Task: estimate the BEEF-vdW result for LiIn2BiSeS (space group Imm2) (remark: doubtful: it includes the strain energy of another functional's geometry).
Answer: energy relative to the composition-weighted average of LiIn2BiSe2 and LiIn2BiS2 in their I-4m2 forms 1.934 meV/atom

Task: estimate the BEEF-vdW result for Li2In4Bi2Se3S (space group C2) (remark: doubtful: it includes the strain energy of another functional's geometry).
Answer: energy relative to the composition-weighted average of LiIn2BiSe2 and LiIn2BiS2 in their I-4m2 forms 0.049 meV/atom